Calculated properties

Compound; Symmetry; System; Theory; Remark; Maximum zone-center phonon frequency (no LO-TO splitting) [1/cm]
Al5N2As3; No. 119; -; r²SCAN+D3(BJ)-ATM; without LO-TO splitting; 592
RbTaSI4; No. 5; at the lattice parameters of RbTaSBr4; rVV10; without LO-TO splitting; 465